Calculated properties

Compound, System, Method, Remark, Result
amorphous SiO2 with 4.1 OH per nm², "reaction O-[C3H9Si]* + Hf(OiPr)4 → O-Hf(OiPr)3* + [C3H9Si]OiPr (Hf(OiPr)4 = tetraisopropoxohafnium) at a full inhibitor layer of (dimethylamino)trimethylsilane (bound by SiMe3(NMe2) + H* → SiC3H9* + C2H7N; 2.8 per nm²), 1.45 nm² cell", HSE06-D3(BJ)//r2SCAN+rVV10, not checked against measurements; an unconfirmed saddle; one patch of a glass that a learned potential made; the slab has a lower form, E_TS − E(separated reactants) 1.48 eV; transition-state energy relative to the adsorbed state 2.39 eV
Ru(0001) (clean surface), "reaction HfCp(NMe2)3 → C11H22HfN3* + H* (by C-H scission; HfCp(NMe2)3 = (cyclopentadienyl)tris(dimethylamido)hafnium) at a full inhibitor layer of hexafluoroacetylacetone (enol) (bound by Hhfac → C5HO2F6* + ½ H2; 2.5 per nm²), 1.57 nm² cell", r2SCAN+rVV10, "not checked against measurements; an unconfirmed saddle; the inhibitors move aside, over an unknown barrier", "E_TS − E(separated reactants) -0.14 eV; transition-state energy relative to the adsorbed state 0.70 eV; TS energy on the inhibited surface relative to that on the uninhibited surface, each at its best site 2.92 eV"
"amorphous Si3N4, surface groups: 4.3 NH2/nm² + 4.3 NH/nm²", "reaction N-H* + Ru(EtCp)2 → N-Ru(EtCp)* + EtCpH (Ru(EtCp)2 = bis(ethylcyclopentadienyl)ruthenium) at a full inhibitor layer of HCOOH (bound by HCOOH + NH2* → CHO2* + NH3; 4.3 per nm²), 1.16 nm² cell", rev-vdW-DF2//r2SCAN+rVV10, not checked against measurements; its edge-sharing tetrahedra may be unusually reactive; one patch of a glass that a learned potential made; the slab has a lower form, "E_TS − E(separated reactants) 1.84 eV; transition-state energy relative to the adsorbed state 2.82 eV; TS energy on the inhibited surface relative to that on the uninhibited surface, each at its best site 0.22 eV; reaction energy from the separated reactants to the adsorbed products 0.89 eV; energy of the separated products relative to the separated reactants 2.17 eV"
a-Al2O3 with an OH site density of 7.2 sites/nm², "reaction [C6H5N]H* + MoO2Cl2 → [C6H5N]MoO2Cl* + HCl at a full inhibitor layer of aniline (bound by aniline + OH* → C6H6N* + H2O; 4.5 per nm²), less one molecule per cell,, 1.11 nm² cell", rev-vdW-DF2//r2SCAN+rVV10, not checked against measurements; one patch of a glass that a learned potential made; the slab has a lower form, E_TS − E(separated reactants) 0.28 eV; transition-state energy relative to the adsorbed state 0.68 eV; reaction energy from the separated reactants to the adsorbed products -0.09 eV; energy of the separated products relative to the separated reactants 0.03 eV